DFT results

LiCl [P63mc]; derived from diffusion Monte Carlo on cohesion (with LDA's fixed nodes) and from the RPA on formation and cohesion (on r²SCAN's orbitals); RPA underestimate of E_coh: 0.21 eV/atom
monoclinic Al4P6S18 [C2, No. 5]; derived from diffusion Monte Carlo on cohesion (with LDA's fixed nodes) and from the RPA on formation and cohesion (on r²SCAN's orbitals); RPA underestimate of E_coh: 0.13 eV/atom
orthorhombic SrI2 (strontium iodide) [Pnma, No. 62]; derived from diffusion Monte Carlo on cohesion (with LDA's fixed nodes) and from the RPA on formation and cohesion (on r²SCAN's orbitals); RPA underestimate of E_coh: 0.21 eV/atom
24R-silicon carbide; derived from diffusion Monte Carlo on cohesion (with LDA's fixed nodes) and from the RPA on formation and cohesion (on r²SCAN's orbitals); RPA underestimate of E_coh: 0.37 eV/atom
orthorhombic AlITe [Pnnm, No. 58]; derived from diffusion Monte Carlo on cohesion (with LDA's fixed nodes) and from the RPA on formation and cohesion (on r²SCAN's orbitals); RPA underestimate of E_coh: 0.20 eV/atom
monoclinic BaP3 [C2/m, No. 12]; derived from diffusion Monte Carlo on cohesion (with LDA's fixed nodes) and from the RPA on formation and cohesion (on r²SCAN's orbitals); RPA underestimate of E_coh: 0.02 eV/atom
Te2O5 [P21]; derived from diffusion Monte Carlo on cohesion (with LDA's fixed nodes) and from the RPA on formation and cohesion (on r²SCAN's orbitals); RPA underestimate of E_coh: -0.01 eV/atom